EAM (force field) run on CoCuAl₂ intermetallic (No. 225) finished: compression modulus = 80 GPa
DFT (PBEsol) run on HfNi₂Si₂ (hafnium nickel silicide) (No. 69) finished: theoretical band-gap energy = 0.00 eV
DFT (r2SCAN) run on B2 LuAu (Pm-3m) finished: θ_D^el = 207.3 K
PET-MAD-S 1.6 (machine-learned potential) run on AuCuSn₂ intermetallic (No. 164) finished: E_f = -0.07 eV atom⁻¹